Simulation summary

Formula	Symmetry	System	Theory	Result
orthorhombic CsErCdTe3	Cmcm, orthorhombic	temp. 300 K	r2SCAN+rVV10	median speed (heat carriers along the best direction) 1.1 km/s; median lifetime (heat carriers along the best direction) 12 ps
Mg2FeO4	Cmmm	at 600 K	r2SCAN+U	median speed (heat carriers along the best direction) 3.9 km/s; median lifetime (heat carriers along the best direction) 1.8 ps
Sn5Se7	C2/m	at 300 K	r2SCAN+rVV10	median speed (heat carriers along the best direction) 1.2 km/s; median lifetime (heat carriers along the best direction) 4.1 ps
hexagonal CsGa3(SeO3)2F6	P63mc, hexagonal	temp. 300 K	r²SCAN	median speed (heat carriers along the worst direction) 1.3 km/s; median lifetime (heat carriers along the worst direction) 21 ps
monoclinic ScSeS	C2/m, monoclinic	temp. 300 K	r²SCAN	median speed (heat carriers along the worst direction) 1.6 km/s; median lifetime (heat carriers along the worst direction) 25 ps
tetragonal Cs2V4O9	P42/m, tetragonal	temp. 300 K	r2SCAN+U	median speed (heat carriers along the worst direction) 1.3 km/s; median lifetime (heat carriers along the worst direction) 6.6 ps
WMo3S8	P-6m2	at 300 K	r2SCAN+rVV10	median speed (heat carriers along the best direction) 2.9 km/s; median lifetime (heat carriers along the best direction) 48 ps
monoclinic CuMg2O3	C2/m, monoclinic	temp. 600 K	r²SCAN	median speed (heat carriers along the best direction) 3.9 km/s; median lifetime (heat carriers along the best direction) 5.5 ps
monoclinic RbV5S8	Cm, monoclinic	temp. 300 K	r²SCAN	median speed (heat carriers along the best direction) 2.0 km/s; median lifetime (heat carriers along the best direction) 8.5 ps
monoclinic RbSn4S8	C2/m, monoclinic	temp. 600 K	r2SCAN+rVV10	median speed (heat carriers along the worst direction) 1.1 km/s; median lifetime (heat carriers along the worst direction) 7.7 ps
monoclinic CuPS4	C2/c, monoclinic	temp. 300 K	r2SCAN+rVV10	median speed (heat carriers along the best direction) 4.4 km/s; median lifetime (heat carriers along the best direction) 2.6 ps
monoclinic Mg3PtO2(BO3)2	C2/m, monoclinic	temp. 600 K	r²SCAN	median speed (heat carriers along the worst direction) 2.7 km/s; median lifetime (heat carriers along the worst direction) 13 ps